Simulation summary

| formula | system | method | remark | quadrupole coupling eQVzz/h of ⁹¹Zr [MHz] | net spin on the atom (in its Voronoi cell) [electrons] |
|---|---|---|---|---|---|
| monoclinic ZrO2 | F-Ga pair (F_O–Ga_Zr), charge +1, spin 1/2, on the O site with 3 Zr at a mean 2.09 Å, about C1 symmetry, nucleus: Zr with 7 O at 2.03 to 2.30 Å, 2.3 Å from the atom with the most spin | DD-PBE0 on HSE06 geometries | a lower, rearranged state exists | -29.6 | -0.010 |